## gas-phase reaction Ta(NEt2)5 → TaH(NEt2)4 + EtN=CHMe
ωB97M(2)//PBE0-D3(BJ) results
remark: not checked against measurements
ΔH_298K for the reaction: 122.7 kJ mol⁻¹

## the gas-phase reaction CH2ICHO → CH2CO + HI
CCSD(T)//PBE0-D3(BJ) results
remark: not checked against measurements
ΔH_298K of reaction: 60.7 kJ mol⁻¹